formula  case  functional  remark  result
t-Hf₀.₅Zr₀.₅O₂ (space group P42/nmc) co-doped with 6.25% Al and 3.12% Si on cation sites plus 1.56% compensating V_O per O site  zero stress, one Zr₁₅Hf₁₄Al₂SiO₆₃ special quasirandom structure (SQS)  r2SCAN+rVV10  the tetragonal cell is distorted, and is tetragonal only on average  effective coordination number of Si 4.0; d_mean(Si), bond length 1.639 angstrom; effective coordination number of O 3.1; d_mean(O), bond length 2.082 angstrom
t-phase HfO₂ (space group P42/nmc) with 6.25 cation% Si  -3% biaxial strain relative to the polar phase's (001) plane, lowest-energy orientation for this phase, one Hf₃₀Si₂O₆₄ SQS cell  r2SCAN+rVV10  the tetragonal cell is distorted, and is tetragonal only on average  effective coordination number of Si 4.0; d_mean(Si), bond length 1.658 angstrom; effective coordination number of Hf 6.4; d_mean(Hf), bond length 2.106 angstrom; effective coordination number of O 3.0; d_mean(O), bond length 2.051 angstrom
Hf₀.₅Zr₀.₅O₂ with the monoclinic P21/c structure and 6.25% cationic substitution by Si  -2% biaxial strain relative to the polar phase's (111) plane, lowest-energy orientation for this phase, one Hf₁₅Zr₁₅Si₂O₆₄ SQS cell  r2SCAN+rVV10  the monoclinic phase is strongly distorted  effective coordination number of Si 4.9; d_mean(Si), bond length 1.739 angstrom; effective coordination number of Hf 6.3; d_mean(Hf), bond length 2.108 angstrom; effective coordination number of Zr 6.2; d_mean(Zr), bond length 2.118 angstrom
(Si, Ti) co-doped monoclinic ZrO₂ (P21/c) with 6.25% Si and 6.25% Ti on the cation sites  zero stress, one Zr₂₈Si₂Ti₂O₆₄ special quasirandom structure (SQS)  r2SCAN+rVV10  the monoclinic phase is strongly distorted  effective coordination number of Si 4.4; d_mean(Si), bond length 1.718 angstrom; effective coordination number of Zr 6.4; d_mean(Zr), bond length 2.127 angstrom; effective coordination number of Ti 5.3; d_mean(Ti), bond length 1.950 angstrom
polar orthorhombic (Pca21) ZrO2 with Si on 6.25% of the cation sites  (001) film at -2% biaxial strain, one quasi-random Zr30Si2O64 cell  r2SCAN+rVV10  -  effective coordination number of Si 4.9; d_mean(Si), bond length 1.735 angstrom; effective coordination number of Zr 6.5; d_mean(Zr), bond length 2.122 angstrom; effective coordination number of O 3.1; d_mean(O), bond length 2.074 angstrom
tetragonal (P42/nmc) HfO2 with Si on 3.12% of the cation sites and Ti on 3.12% of the cation sites  stress-free, one quasi-random Hf30SiTiO64 cell  r2SCAN+rVV10  the tetragonal cell is distorted, and is tetragonal only on average  effective coordination number of Si 4.0; d_mean(Si), bond length 1.666 angstrom; effective coordination number of Hf 6.5; d_mean(Hf), bond length 2.126 angstrom; effective coordination number of Ti 4.8; d_mean(Ti), bond length 1.920 angstrom
polar orthorhombic (Pca21) HfO₂ with Si on 6.25% of the cation sites  zero stress, one Hf₃₀Si₂O₆₄ special quasirandom structure (SQS)  r2SCAN+rVV10  -  effective coordination number of Si 5.3; d_mean(Si), bond length 1.798 angstrom; effective coordination number of Hf 6.4; d_mean(Hf), bond length 2.115 angstrom; effective coordination number of O 3.1; d_mean(O), bond length 2.080 angstrom
Hf₀.₅Zr₀.₅O₂ with the monoclinic P21/c structure and 9.38% cationic substitution by Si  zero stress, one Zr₁₅Hf₁₄Si₃O₆₄ special quasirandom structure (SQS)  r2SCAN+rVV10  the monoclinic phase is strongly distorted  effective coordination number of Si 4.3; d_mean(Si), bond length 1.702 angstrom; effective coordination number of Hf 6.5; d_mean(Hf), bond length 2.119 angstrom; effective coordination number of Zr 6.2; d_mean(Zr), bond length 2.116 angstrom
Hf₀.₅Zr₀.₅O₂ with the monoclinic P21/c structure and 6.25% cationic substitution by Si  zero stress, one Hf₁₅Zr₁₅Si₂O₆₄ special quasirandom structure (SQS)  r2SCAN+rVV10  -  effective coordination number of Si 4.4; d_mean(Si), bond length 1.721 angstrom; effective coordination number of Hf 6.5; d_mean(Hf), bond length 2.117 angstrom; effective coordination number of Zr 6.5; d_mean(Zr), bond length 2.128 angstrom
Si-doped anatase TiO₂ (1 Si replacing Ti per 8 f.u.)  film orientation: (001), biaxial strain: -2%, SG: P-42m  r2SCAN+rVV10  not checked against measurements; its symmetry isn't settled  effective coordination number of Si 6; maximum deviation of silicon from its ideal crystallographic position 0.00 angstrom; maximum deviation of oxygen from its ideal crystallographic position 0.22 angstrom
Si-doped polar orthorhombic (Pca2_1) HfO₂ with Si on 6.25% of the cation sites and uncompensated vacancies on 1.56% of the O sites  zero stress, one Hf₃₀Si₂O₆₃ special quasirandom structure (SQS)  r2SCAN+rVV10  -  effective coordination number of Si 5.3; d_mean(Si), bond length 1.799 angstrom; effective coordination number of Hf 6.4; d_mean(Hf), bond length 2.119 angstrom; effective coordination number of O 3.1; d_mean(O), bond length 2.082 angstrom